Formula	System	Functional	Remark	ETS − E(gas-phase reactant) [eV]
reaction Sc(acac)3* → Sc(CH3C(O)CHC(CH2)O)(acac)2* + H* on Al/Sc-terminated Al3Sc(111) precovered with 1.5 acac per nm²	2.03 nm² cell, acac: acetylacetonate	RPBE//rev-vdW-DF2	the barrier may be too high, as the path starts above the reactants' lowest state; the layer rearranges into a higher form than its reference, and a lower one may exist	2.87